Simulation summary

At the DFT (PBE) level, ZrTiN (space group Cmmm) (+2% uniaxial strain along [010]) shows a longest distance from N to its first shell of neighbours of 2.287 Å and a mean transverse strain of -0.466 %.
At the r2SCAN meta-GGA level, Ti4VCN4 (space group Immm) (-1.6% biaxial strain in the (001) plane) shows a longest distance from N to its first shell of neighbours of 2.143 Å and a strain normal to the (001) plane of 1.002 %.
At the DFT (PBEsol) level, NbCrN2 (space group Pmm2) shows a longest distance from N to its first shell of neighbours of 2.155 Å.
At the DFT (PBEsol) level, Sc4InAl2GaN8 (space group P2/m) (-1% uniaxial strain along [010]) shows a longest distance from N to its first shell of neighbours of 2.311 Å and a mean transverse strain of 0.212 %.